First-principles data

PBEsol run on pristine Rh(111) slab, band of the bend of CH bonded to two C and Co (the 5th highest in wavenumber of 6 such; 2 modes per cell) at the reacting site after the step CoCp(CO)2 → Co(C5H5)(CO)* + CO*, 1.0 nm² cell (remark: such values missed their lab check in r2SCAN+rVV10; the product may have lower forms) finished: intensity-weighted centroid of the harmonic frequencies = 895 cm-1
rev-vdW-DF2//r²SCAN+rVV10 run on Ge(001)-(2×1) with all other surface sites capped by H, reaction SiH2Cl2(g) → SiHCl2* + H* (dissociative adsorption; SiHCl2 goes to the Sn atom and H to the Ge atom) at the two atoms of one dimer (bare Ge and bare Sn), 2.56 nm² cell (remark: not checked against measurements) finished: adsorption energy before reaction (negative if bound) = -0.41 eV, E(product, best site found) − E(separated reactants) = -1.11 eV
RPBE on r²SCAN geometries run on nickel monosilicide [Pnma, no. 62], dissolved Cd, rich limits set by the pure elements or spontaneous vacancies, ignoring other compounds (remark: the same calculation in r2SCAN missed its lab check; this route is in doubt) finished: Q (V_Si mechanism, equilibrium, Ni-rich, from the most stable site) = 1.90 eV, equilibrium E_a for Si-vacancy-assisted diffusion from the ground-state site, Si-rich = 2.82 eV
DD-PBE0 on HSE06 geometries run on monoclinic ZrO2 [P21/c], Co on Zr's site, charge +1, spin 2, about C1 symmetry, nucleus: O with 1 Co at 2.19 Å and 2 Zr at 2.25 to 2.28 Å, 2.19 Å from the atom with the most spin (remark: a lower, rearranged state exists; the ground state is unsure) finished: isotropic ¹⁷O HFCC = -22.4 MHz, anisotropic ¹⁷O hyperfine coupling constant b (A∥ = a + 2b) = -30.3 MHz, ¹⁷O quadrupole coupling constant = -14.5 MHz, net unpaired spin inside the atomic Voronoi polyhedron = 0.955 electrons
r2SCAN run on antipolar orthorhombic (Pbca) HfO2 with Gd on 6.25% of the cation sites and compensating vacancies on 1.56% of the O sites, clamped to the polar phase's (001) plane at +1% biaxial strain, in its own lowest orientation, one quasi-random Hf30Gd2O63 cell (remark: not checked against measurements) finished: short lattice constant of the pseudocubic cell = 5.010 Å, intermediate pseudocubic lattice parameter = 5.100 Å, long-axis lattice parameter of the pseudocubic cell = 5.320 Å
r²SCAN on HSE06 geometries run on cubic yttria [Ia-3, no. 206], Ca at the Y position next to Ca at the Y position, charge -1, spin 1/2, on the Y site with 6 O at a mean 2.28 Å and the Y site with 6 O at a mean 2.28 Å, about C1 symmetry, nucleus: Ca with 6 O at 2.30 to 2.49 Å, part of the defect, 2.49 Å from the atom with the most spin (remark: this charge is never the stable one) finished: ⁴³Ca quadrupolar coupling constant C_Q = -3.94 MHz, net unpaired spin inside the atomic Voronoi polyhedron = -0.004 electrons
HSE06 run on interstitial H near the Al2O3/InP(001) interface, the InP being In-terminated, 0.5 Å into the amorphous Al2O3 from interface 2, the lower cation-terminated (001) face of InP against Al2O3, bonded to 1 O at charge +1 (remark: one site in one model) finished: net spin moment of the cell at charge +1 = 0.00 Bohr magnetons, minimum bond length at the H atom (H–O bond), charge state +1 = 0.955 Å, IAO atomic charge of H for the defect in charge state +1 = 0.37 e
r²SCAN molecular dynamics run on chlorinated monoclinic HfO2(-111), with 2.3 terminal Cl and 6.9 bridging Cl per nm², recoil ejection of O from the surface, kick along the outward normal to the O atom, which has 4 O-Hf bonds to the surface and lies 3.14 Å below the highest atom, 1.31 nm² cell at 0 K, one trajectory after a recoil of 13.65 eV finished: kinetic energy of O along the surface normal at t = 40.7 fs = 3.31 eV, kinetic energy of O along the surface normal at t = 49.42 fs = 2.78 eV, kinetic energy of O along the surface normal at t = 57.36 fs = 2.26 eV, kinetic energy of O along the surface normal at t = 67.59 fs = 2.12 eV, kinetic energy of O along the surface normal at t = 77.73 fs = 2.23 eV, kinetic energy of O along the surface normal at t = 87.86 fs = 2.16 eV
LC-ωPBE-D3(BJ)/SMD//B3LYP-D4 run on scission of the Sn-O bond of Sn(CH3)2(OH)-OSn(OH)2CH3 by HF2⁻ in aqueous medium, with Sn(CH3)2(OH)-OSn(OH)2CH3 a cluster model of a tin-oxo resist, 3 further explicit waters, etchant at 1 mol/L, a path on which the metal first binds the new group (remark: this method missed its lab check; includes the metal's uptake of water; the metal may hold too few waters; forms with a further bridge, which can be much lower, were left out) finished: ΔG_PC relative to isolated reactants (T = 25 °C) = -22.1 kJ/mol
PBEsol on HSE06 geometries run on alpha-aluminum oxide [R-3c, no. 167], Ca at the Al position, charge +1, spin 1, about C1 symmetry, nucleus: Al with 6 O at 1.80 to 2.16 Å, 2.16 Å from the atom with the most spin finished: aluminum-27 nuclear quadrupole coupling eQV_zz/h = -6.55 MHz, net unpaired spin inside the atomic Voronoi polyhedron = -0.002 electrons
r²SCAN on HSE06 geometries run on wurtzite gallium(III) nitride [P63mc, no. 186], Fe at the Ga position next to Mg at the Ga position, charge -1, spin 5/2, about Cs symmetry, nucleus: Mg with 4 N at 2.03 to 2.05 Å, part of the defect, 3.16 Å from the atom with the most spin finished: net unpaired spin inside the atomic Voronoi polyhedron = 0.010 electrons
rev-vdW-DF2 run on α-cristobalite SiO2(101) slab bearing 4.9 single silanols (≡Si-OH) per square nanometer of surface, band of the Si-O stretch of OH bonded to Si (mixed with the bend of OH bonded to Si; motion of the slab's own bonds; the lower in wavenumber of 2 such; 2 modes per cell) at the reacting site after the step O-HfBr3* + H2O → O-HfBr2(OH)* + HBr (earlier: HfBr4 binds at O-H and loses Br as HBr), 1.6 nm² cell (remark: not checked against measurements; the product may have lower forms) finished: out-of-plane IR intensity per cell = 180 km/mol